1. tetragonal FeHfTi₂ [#123]: PET-OMat-S (machine-learned potential) arithmetic mean of the Voigt and Reuss shear moduli 46.17 GPa, isotropic Young's modulus in the Voigt–Reuss–Hill (VRH) scheme 123.0 GPa, C11 221.6 GPa, C12 65.74 GPa, C13 86.51 GPa, C33 180.8 GPa
2. orthorhombic Mo₃V [#65]: PET-OMAD-S (machine-learned potential) arithmetic mean of the Voigt and Reuss shear moduli 83.16 GPa, isotropic Young's modulus in the Voigt–Reuss–Hill (VRH) scheme 223.6 GPa, ν (Hill average) 0.344, v_L (polycrystal) 6.056 km/s, aggregate shear-wave velocity V_S 2.951 km/s, elastic Debye temperature θ_D 402.7 K
3. rhombohedral GeLuO₆ScTi [#146]: MACE-MPA-0 (machine-learned potential) arithmetic mean of the Voigt and Reuss shear moduli 47.87 GPa, isotropic Young's modulus in the Voigt–Reuss–Hill (VRH) scheme 129.2 GPa, C11 205.1 GPa, C12 119.8 GPa, C13 112.6 GPa, C33 187.8 GPa
4. triclinic Cd₄HgSSe₅Zn [#1]: PET-OMat-S+D3(BJ) (machine-learned potential) arithmetic mean of the Voigt and Reuss shear moduli 15.40 GPa, isotropic Young's modulus in the Voigt–Reuss–Hill (VRH) scheme 42.06 GPa, maximum zone-centre vibrational frequency of the computational cell 275.9 cm-1, mixing enthalpy with respect to Cm Cd₄Hg₂SSe₅ and Cm Cd₄Zn₂SSe₅ -1.813 meV atom⁻¹, ν (Hill average) 0.365, v_L (polycrystal) 3.531 km/s
5. GaB3Sb4 [P-43m]: MACE-MPA-0 (machine-learned potential) arithmetic mean of the Voigt and Reuss shear moduli 37.80 GPa, isotropic Young's modulus in the Voigt–Reuss–Hill (VRH) scheme 99.26 GPa, C11 126.2 GPa, C12 69.55 GPa, C44 45.87 GPa, ν (Hill average) 0.313
6. rhombohedral As₄Ga₂In₃P [#160]: PET-OMat-S (machine-learned potential) arithmetic mean of the Voigt and Reuss shear moduli 28.38 GPa, isotropic Young's modulus in the Voigt–Reuss–Hill (VRH) scheme 72.07 GPa, C11 94.25 GPa, C12 32.65 GPa, C13 27.55 GPa, C33 105.5 GPa
7. monoclinic Lu₃O₆Y [#6]: PBEsol arithmetic mean of the Voigt and Reuss shear moduli 48.09 GPa, isotropic Young's modulus in the Voigt–Reuss–Hill (VRH) scheme 131.1 GPa, ν (Hill average) 0.363, v_L (polycrystal) 4.905 km/s, aggregate shear-wave velocity V_S 2.275 km/s, elastic Debye temperature θ_D 327.1 K
8. monoclinic CdSe₅TeZn₅ [#8]: PET-OMat-S+D3(BJ) (machine-learned potential) arithmetic mean of the Voigt and Reuss shear moduli 23.14 GPa, isotropic Young's modulus in the Voigt–Reuss–Hill (VRH) scheme 61.19 GPa, ν (Hill average) 0.322
9. monoclinic AlAsGa₅Sb₅ [#8]: PBE arithmetic mean of the Voigt and Reuss shear moduli 29.24 GPa, isotropic Young's modulus in the Voigt–Reuss–Hill (VRH) scheme 72.68 GPa, ν (Hill average) 0.243, H_V (empirical estimate) 4.416 GPa
10. tetragonal O₂SeTeZn₄ [#111]: PBE arithmetic mean of the Voigt and Reuss shear moduli 24.79 GPa, isotropic Young's modulus in the Voigt–Reuss–Hill (VRH) scheme 66.86 GPa, maximum zone-centre vibrational frequency of the computational cell 328.7 cm-1, ν (Hill average) 0.349, v_L (polycrystal) 4.358 km/s, aggregate shear-wave velocity V_S 2.101 km/s
11. trigonal CoCu [#164]: MEAM (force field) arithmetic mean of the Voigt and Reuss shear moduli 65.36 GPa, isotropic Young's modulus in the Voigt–Reuss–Hill (VRH) scheme 174.6 GPa, C11 285.4 GPa, C12 135.8 GPa, C13 119.8 GPa, C33 271.0 GPa
12. hexagonal HfMoN₂ [#187]: PET-OMat-S (machine-learned potential) arithmetic mean of the Voigt and Reuss shear moduli 124.9 GPa, isotropic Young's modulus in the Voigt–Reuss–Hill (VRH) scheme 327.2 GPa, C11 439.6 GPa, C12 185.3 GPa, C13 208.2 GPa, C33 505.2 GPa
13. triclinic CdGeO₇SiSn [#1]: MACE-MPA-0 (machine-learned potential) arithmetic mean of the Voigt and Reuss shear moduli 53.26 GPa, isotropic Young's modulus in the Voigt–Reuss–Hill (VRH) scheme 141.2 GPa, maximum zone-centre vibrational frequency of the computational cell 919.7 cm-1, mixing enthalpy with respect to C2 CdSnGe₂O₇ and C2 CdSnSi₂O₇ 2.337 meV atom⁻¹, ν (Hill average) 0.325, v_L (polycrystal) 6.288 km/s
14. monoclinic GeO₇Sc₂Si [#8]: PBEsol arithmetic mean of the Voigt and Reuss shear moduli 59.16 GPa, isotropic Young's modulus in the Voigt–Reuss–Hill (VRH) scheme 156.7 GPa, ν (Hill average) 0.325, v_L (polycrystal) 7.719 km/s, aggregate shear-wave velocity V_S 3.933 km/s, elastic Debye temperature θ_D 574.0 K
15. rhombohedral B₂BaO₇Sc₂ [#155]: PBE arithmetic mean of the Voigt and Reuss shear moduli 16.73 GPa, isotropic Young's modulus in the Voigt–Reuss–Hill (VRH) scheme 46.42 GPa, C11 108.9 GPa, C12 48.64 GPa, C13 52.49 GPa, C33 94.80 GPa
16. Ni3AuIn2 [I4mm]: MACE-MPA-0 (machine-learned potential) arithmetic mean of the Voigt and Reuss shear moduli 18.80 GPa, isotropic Young's modulus in the Voigt–Reuss–Hill (VRH) scheme 52.89 GPa, C11 123.3 GPa, C12 65.70 GPa, C13 83.14 GPa, C33 150.4 GPa